Simulation summary

transition state in the aqueous oxidation of the Ge-Ge bond of GeH2(GeH3)-GeH3 (a cluster model of germanium) by HO2⁻, 3 further explicit waters, etchant at 1 mol/L, one-step oxidation; at this point: 2 Ge-O bonds form, Ge-Ge breaks, O-O breaks and H transfer by B3LYP-D4/C-PCM => Ge-Ge distance (bond to the leaving group) 2.583 Å, magnitude of the imaginary frequency 521 cm-1, Ge-O distance (forming bond) 2.278 Å, angle between the forming bond and the bond to the leaving group 52 degrees
Si₃N₄/Si(111), Si atom (bonded to 4 N at 1.65 to 1.88 Å; 1.6 Å from the defect's centre; 1.5 Å into the amorphous Si3N4 from the interface) at an N dangling bond (backed by two Si) (charge -1; 0.8 Å into the amorphous Si3N4 from the interface) in a stack by HSE06 ΔSCF (remark: atoms' shifts narrowly missed their lab check; one small model of the interface; the frozen core made Si's shifts 12% too large in test molecules) => core-level Si 2p binding-energy shift (relative to the same atom without the defect) -1.15 eV
amorphous In-Zn oxide (In:Zn = 1:1), O atom (bonded to 2 In and 2 Zn; 3.82 Å from the defect) at interstitial H (charge -1; as a hydroxyl; nearest metals Zn at 2.4 Å, Zn at 2.6 Å, Zn at 2.7 Å, Zn at 2.7 Å and Zn at 2.9 Å) by LAK on r2SCAN geometries (remark: such values missed their lab check; a learned potential made the glass; it may ionize in a larger cell; metals trap two of the electrons, and in HSE06 such forms are almost never as stable as charge +1; includes a lasting rearrangement of the glass) => quadrupole coupling C_Q of ¹⁷O -1.25 MHz
reaction W(CO)₅(OH₂)(g) → W(CO)₅(g) + H₂O(g) by r2SCAN-D4//ωB97X-D3(BJ) (remark: not checked against measurements) => bond dissociation energy at 0 K 0.96 eV
K₂Cu₅Te₅ (space group #63), r2SCAN-relaxed structure, a < b < c by LAK (remark: without dispersion, so weakly bound layers or chains may lie too far apart) => product ρλ of resistivity and mean free path (constant mean free path, along a) 18.8 ×10⁻¹⁶ Ω m², product ρλ of resistivity and mean free path (constant mean free path, along b) 2860 ×10⁻¹⁶ Ω m², product ρλ of resistivity and mean free path (constant mean free path, along c) 188 ×10⁻¹⁶ Ω m², product ρλ of resistivity and mean free path (constant mean free path, from the conductivity's mean over directions) 51.0 ×10⁻¹⁶ Ω m²
the aqueous equilibrium [IrCl(H2O)5]²⁺ + Cl⁻ ⇌ [IrCl2(H2O)4]⁺ + H2O by r2SCAN-D4/SMD//B3LYP-D4 with 12 explicit outer waters (remark: the same calculation in ωB97M-V/SMD missed its lab check; the method's mean absolute error on like measurements is 1.9 log units) => log10 of the binding constant at 25 °C 0.6
a free-standing (010) film of 2 cation layers cut from polar orthorhombic (Pca21) HfO2, polar axis c, with 2 H2O taken up on each face per 26 Å² cell by HSE06 on r2SCAN+rVV10 geometries (remark: not checked against measurements) => energy relative to the bulk monoclinic (P21/c) phase and free H2O at 0 K 50.2 meV per cation, energy of the crystal that it was cut from relative to the bulk monoclinic (P21/c) phase 72.4 meV per cation
hydroxylated monoclinic ZrO2(001), with 7.5 bridging OH per nm², reaction O-H* + AlMe2Cl → O-AlMeCl* + CH4 (first ligand exchange), 1.07 nm² cell by transition-state theory on RPBE//r2SCAN+rVV10 (remark: r2SCAN+rVV10 missed its lab check on barriers) => log10 of the rate constant of crossing the barrier in s⁻¹ (from the adsorbed state, 100 °C) 5.9, log10 of the rate constant of crossing the barrier in s⁻¹ (from the adsorbed state, 200 °C) 7.3, log10 of the rate constant of crossing the barrier in s⁻¹ (from the adsorbed state, 300 °C) 8.3, log10 of the rate constant of crossing the barrier in s⁻¹ (from the adsorbed state, 400 °C) 8.9
AlMe3 adsorbed on bare Ni(100), adsorbed without dissociation, 1.04/nm² by vdW-DF2 (remark: the same calculation in r2SCAN+rVV10 missed its lab check; counts from the monomer, though the vapour can be largely dimers; at best metastable, as a reacted form is lower in r2SCAN+rVV10) => adsorption energy (negative if bound) -0.75 eV
clean copper (100) surface, ordered monolayer of the phosphonic acid C4H11O3P (R-PO(OH)2 → RPO3* + H2, R = butyl), 3.94 molecules/nm², 1 per cell by optB88-vdW on rev-vdW-DF2 geometries (remark: not checked against measurements; noisy by about 0.05 eV) => work function of the uncoated surface 4.82 eV
silicon, C interstitial defect complexed with a N interstitial defect (Cᵢ–Nᵢ), charge 0, spin 1/2, about Cs symmetry, nucleus: Si with 4 Si at 2.32 to 2.36 Å, 3.42 Å from the atom with the most spin, mean of 2 alike by PBEsol on HSE06 geometries (remark: the isotropic part lacks core polarization) => isotropic ²⁹Si hyperfine coupling a -25.5 MHz, axial ²⁹Si hyperfine coupling b (A∥ = a + 2b) -4.90 MHz
the gas-phase dissociation GaCl3(NCMe) → GaCl3 + MeCN, NCMe: acetonitrile by B2GP-PLYP-D3(BJ)//ωB97X-D3(BJ) (remark: not checked against measurements) => bond dissociation energy at 0 K 0.97 eV
AlN(0001) surface terminated by NH₂ on three quarters of the top Al and by NH₃ on the remaining quarter, butylphosphonic acid adsorbed, 1.00 nm² slab cell, gas phase at 10 Pa by transition-state theory on rev-vdW-DF2//r2SCAN+rVV10 (remark: not checked against measurements; the polar slab has an unscreened field) => log10 of the equilibrium fractional coverage by the intact molecule, ignoring reactions (250 °C) -7.3
atomic H adsorbed on Pt(111), with a quarter layer of O in fcc hollows (2×2), 0.94 adsorbates per nm² by r2SCAN+rVV10 (remark: not checked against measurements; the program warned about an electronic state) => adsorption energy (negative if bound) -2.81 eV, adsorption energy (against half a free H2 molecule) -0.48 eV
the gas-phase ion-pair formation e⁻ + AlMe(OSiH3) → Al(OSiH3)⁺ + CH3⁻ + e⁻ by B2GP-PLYP-D3(BJ)//ωB97X-D3(BJ) (remark: not checked against measurements) => thermochemical threshold energy at 0 K 10.19 eV
amorphous Al2O3 with 7.2 OH per nm², reaction O-H* + Mo(PhEt)2 → O-Mo(PhEt)(PhEt·H)* (Mo(PhEt)2 = bis(ethylbenzene)molybdenum) at a full inhibitor layer of (dimethylamino)trimethylsilane (bound by SiMe3(NMe2) + H* → SiC3H9* + C2H7N; 2.7 per nm²), 1.11 nm² cell, gas at 10 Pa by transition-state theory on optB88-vdW//r2SCAN+rVV10 (remark: not checked against measurements; a spectator ligand has slipped on or left its metal; crowded by its periodic images; one patch of a glass that a learned potential made; the slab has a lower form; with estimated vibrations) => Arrhenius activation energy of the reaction from the adsorbed state (250 °C) 4.13 eV, log10 of the rate constant of the reaction from the adsorbed state in s⁻¹ (250 °C) -27.6, log10 of the forward rate per site in s⁻¹, ignoring the reverse reaction (250 °C) -31.8
fluorinated wurtzite ZnO(101̄0) with 11.9 F/nm², ligand transfer F* + AlCl(CH3)2 → Cl* + AlF(CH3)2, which hands Cl to a top Zn atom (originally bonded to 4 F and 1 O; already with 1 Cl in place of as many F), periodic surface cell, 1.34 nm² in area by HSE06-D3(BJ)//r2SCAN+rVV10 (remark: not checked against measurements; the surface is metastable, as it has a lower form) => adsorption energy before reaction (negative if bound) -1.94 eV, reaction energy (from the separated reactants to the separated products) -0.70 eV, reaction energy (from the separated reactants to the adsorbed products, before desorption) -2.31 eV, desorption energy of the gaseous product 1.61 eV
an isolated pair of neutral N and Kr atoms, lowest electronic state found, relative to the separate atoms by scalar-relativistic CCSD(T) (remark: not checked against measurements) => interaction energy (0.125 Å apart) 11778.9 eV, interaction energy (0.15 Å apart) 8481.8 eV, interaction energy (0.2 Å apart) 4895.2 eV, interaction energy (0.25 Å apart) 3158.9 eV, interaction energy (0.3 Å apart) 2133.4 eV, interaction energy (0.35 Å apart) 1461.7 eV
TiN(111), with a full layer of O in the places of the next N, and H on one O in three, reaction O-H* + butanal → O-(butanal·H)*, 0.93 nm² cell by optB88-vdW//r2SCAN+rVV10 (remark: not checked against measurements) => reaction energy (from the separated reactants to the adsorbed products, with the surface annealed) -0.85 eV
boron arsenide (space group #216), intrinsic stacking fault (ISF) on (111), n-type, carrier concentration 2×10²⁰ cm⁻³ by HSE06 on r2SCAN geometries (remark: not checked against measurements) => fault energy 58.3 mJ/m²
HfF₄ (100) surface, reaction Hf* + 4 F* + 2 CF3COOH(g) → Hf vacancy + HfF2(CF3COO)2(g) + 2 HF(g) at a top Hf atom (originally bonded to 6 F), periodic surface cell, 1.52 nm² in area by HSE06-D3(BJ)//r2SCAN+rVV10 (remark: r2SCAN+rVV10 missed its lab check on which materials etch) => overall reaction energy per atom removed 3.64 eV
InGaZnO₄ with an amorphous structure, O atom (bonded to 2 Ga and 1 Zn; 2.00 Å from the defect) at an O vacancy (charge +2; the missing O was bonded to 2 Ga and 1 Zn; nearest metals Ga at 1.6 Å, Zn at 1.9 Å, Zn at 2.5 Å, Ga at 2.8 Å and Zn at 3.1 Å) by HSE06 on r2SCAN geometries (remark: such values missed their lab check; a learned potential made the glass; includes a lasting rearrangement of the glass) => quadrupole coupling C_Q of ¹⁷O 5.25 MHz
amorphous In-Zn oxide (In:Zn = 1:3), O atom (bonded to 1 In and 2 Zn at 1.87 to 2.08 Å), defect-free, quenched sample 4 by LAK on r2SCAN geometries (remark: such values missed their lab check; a learned potential made the glass) => quadrupole coupling C_Q of ¹⁷O 3.37 MHz
elementary step NH₃* → NH₂* + H* on Cl-covered Rh(111) with 4.0 preadsorbed Cl atoms per nm², slab area 1.01 × 10⁻¹⁴ cm² per cell by rev-vdW-DF2 (remark: this method missed its lab check on clean surfaces' barriers) => activation barrier from the adsorbed reactant 1.48 eV, reverse activation barrier from the separately adsorbed products 1.03 eV, energy of the transition state relative to the gas-phase reactant 0.32 eV, energy of the transition state less that on the clean surface, both relative to the gas 0.09 eV
Ti(CH₃)₂* → Ti(CH₂)(CH₃)* + H* on the Al-terminated Al₃Ti(110) surface by rev-vdW-DF2 (remark: this method missed its lab check; the barrier may be too low, as DFT didn't follow the whole path) => activation barrier from the adsorbed reactant 0.75 eV
2H-tungsten diselenide (space group #194), P atom occupying a W lattice site (P_W) by r2SCAN+rVV10 => Bader charge of the P atom (defect charge 0) 0.18 e, Bader charge of the P atom (defect charge -1) 0.17 e
zinc-blende GaP (space group F-43m), vacancy of Ga, charge -1, spin 1, about C3v symmetry by DD-PBE0 on HSE06 geometries => net spin on all the Ga atoms 0.20 electrons, net spin on all the P atoms 1.80 electrons
amorphous Ta₂O₅ with 4.7 OH/nm², reaction MoOF4 → MoOF3* + F*, 1.27 nm² of surface per supercell by ωB97M-V//r2SCAN+rVV10 (remark: r2SCAN+rVV10 missed its lab check on barriers; includes a surface proton's move; one patch of a glass that a learned potential made; the slab has a lower form) => activation barrier (from the adsorbed state) 0.42 eV
isolated Cs⁰–W⁰ atom pair, lowest state identified, negative values mean the tungsten end is negative by scalar-relativistic r2SCAN => dipole moment (1.5 Å apart) -0.69 D, dipole moment (1.6 Å apart) -0.87 D, dipole moment (1.8 Å apart) -1.25 D, dipole moment (2 Å apart) -5.70 D, dipole moment (2.2 Å apart) -6.04 D, dipole moment (2.4 Å apart) -6.57 D
loss of one F atom from adsorbed MoOF₂ to the Mo(110) surface, leaving MoOF* and F* by harmonic transition-state theory on RPBE//rev-vdW-DF2 => log10 of the forward rate constant in s⁻¹ (200 °C) 7.1, log10 of the forward rate constant in s⁻¹ (300 °C) 8.1, log10 of the forward rate constant in s⁻¹ (400 °C) 8.8, log10 of the backward rate constant in s⁻¹ (300 °C, per site at unit coverages) 5.6
4H-SiC(0001), with one H on each top Si atom, reaction Si-H* + Si2Cl6 → Si-Si(SiCl3)Cl2* + HCl (ligand exchange on a hydrogen-ended surface; SiCl3 = trichlorosilyl), simulation box cross-sectional area: 0.98 nm2 by RPBE//r2SCAN+rVV10 (remark: not checked against measurements; on the hexagonally stacked one of this polytype's two terraces) => adsorption energy before reaction (negative if bound) 0.24 eV, reaction energy (from the separated reactants to the separated products) 2.03 eV, reaction energy (from the separated reactants to the adsorbed products, before desorption) 2.08 eV, desorption energy of the gaseous product -0.05 eV
Pca2₁ Hf₀.₅Zr₀.₅O₂ with 12.5% Ce on the cation sites, (111) film, 0% biaxial strain, Hf₁₄Zr₁₄Ce₄O₆₄ SQS cell, single domain, axis 1 = long axis, axis 3 ∥ P (fluorite reference) by r2SCAN+rVV10 => clamped-ion piezoelectric constant e33 0.64 C/m², internal-strain part of the piezoelectric constant e33 -2.21 C/m², clamped-ion elastic constant C33 423 GPa